First-principles data

| Formula | Symmetry | System | Functional | Remark | Result |
|---|---|---|---|---|---|
| GaN | - | B_Ga-As_N, overall spin moment 1 μB when the defect charge is +1, 0 μB when it is 0 | DD-r2SCAN | - | (0/+) defect level above the top of the valence band 0.86 eV; (0/+) defect level below the bottom of the conduction band 2.83 eV |
| OH on S's site in free-standing monolayer PdS2 (pentagonal) | - | - | r2SCAN+rVV10 | such values missed their lab check | (0/+) defect level above the top of the valence band -0.21 eV; (0/+) defect level below the bottom of the conduction band 1.65 eV; (+1/0) charge transition level relative to the vacuum level -5.96 eV; (−/0) defect level above the top of the valence band 0.93 eV; (−/0) defect level below the bottom of the conduction band 0.51 eV; (0/-1) charge transition level relative to the vacuum level -4.82 eV |
| 4H-SiC | P6_3mc, #186 | C_i-P_Si, ground-state structure at each charge state q | DD-r2SCAN | the spin is unsure; not checked against measurements | (0/+) defect level above the top of the valence band 1.75 eV; shift per unit pressure of the (+1/0) defect level measured from the valence band edge, ET − EV -5 meV/GPa; ∂(E_CBM − ε(+1/0))/∂P 8 meV/GPa |
| Mg3CdTe4 | P-43m | Ge on Cd's site, an ordered alloy | G0W0 from r2SCAN + r2SCAN+rVV10 relaxation energies | spin-orbit coupling matters here, and is left out; the host's gap may be too narrow; not converged with the cell's size; not checked against measurements | (+/2+) defect level above the top of the valence band 0.94 eV; (0/+) defect level above the top of the valence band 1.31 eV |